First-principles data

Formula, Symmetry, Case, Theory, Remark, Result
Ti₃VN₄, Cmmm, "neutral vacancy on the vanadium sublattice, 32 atoms per supercell", r2SCAN meta-GGA, -, electronic DOS in a window of about ±0.4 eV centered on the Fermi energy 0.435 states/eV per atom
V₂W₆CN₇, P3m1, -, SCAN+rVV10, -, electronic DOS in a window of about ±0.4 eV centered on the Fermi energy 0.428 states/eV per atom
Y₆As₅S, C2/m, "neutral sulfur interstitial, 36 atoms per supercell", GGA-PBEsol, -, electronic DOS in a window of about ±0.4 eV centered on the Fermi energy 0.179 states/eV per atom
Sc₅Ru₄Rh, P4/mmm, -, GGA-PBEsol, -, electronic DOS in a window of about ±0.4 eV centered on the Fermi energy 0.785 states/eV per atom
HfRh₂Al₅, I4/mmm, "neutral antisite hafnium on the aluminum sublattice (13-fold site), 40 atoms per supercell", r2SCAN meta-GGA, -, electronic DOS in a window of about ±0.4 eV centered on the Fermi energy 0.369 states/eV per atom
Ir4Cu, I4/m, "Au substituting for Cu, 1 in 8", vdW-DF3-opt1, -, electronic DOS in a window of about ±0.4 eV centered on the Fermi energy 0.962 states/eV per atom
Ta₂NbGa₂, P4/mbm, -, GGA-PBEsol, -, electronic DOS in a window of about ±0.4 eV centered on the Fermi energy 0.369 states/eV per atom
Hf₄Zr₃C₂N₅, I4mm, -, GGA-PBEsol, -, electronic DOS in a window of about ±0.4 eV centered on the Fermi energy 0.267 states/eV per atom; Hill-averaged shear modulus GH 179.0 GPa; E_Hill 439.5 GPa; elastic tensor component C11 499.1 GPa; elastic tensor component C12 200.2 GPa; elastic tensor component C13 109.6 GPa
La₄AuBr₅, C2/m, -, GGA-PBEsol, doubtful: it relaxed to a cell whose proportions differ from the given one's by over 8%, electronic DOS in a window of about ±0.4 eV centered on the Fermi energy 0.638 states/eV per atom
Sr2Ag4In3Al, P-4m2, "neutral Ag interstitial, 30-atom cell", SOGGA11, -, electronic DOS in a window of about ±0.4 eV centered on the Fermi energy 0.466 states/eV per atom
Y₃Ir₂Pd, Cmmm, "cobalt atom occupying an iridium lattice site, 25% Co-doped", MS1, -, electronic DOS in a window of about ±0.4 eV centered on the Fermi energy 0.487 states/eV per atom; spin polarization ratio near the Fermi energy -0.57 %; total magnetization of the cell 1.443 μB; maximum local spin moment 1.659 μB
1T-NbTe2, P-3m1, "Zr substituting for Nb, 1 in 9", DFT-LDA, -, electronic DOS in a window of about ±0.4 eV centered on the Fermi energy 0.625 states/eV per atom